Task: estimate the r2SCAN+D3(BJ) result for a neutral native K interstitial (Kᵢ) in SnSrK₂Br₆ (R3, rhombohedral) (30-atom host supercell).
Answer: computed largest gap near EF 2.637 eV and computed occupied-unoccupied gap 0.863 eV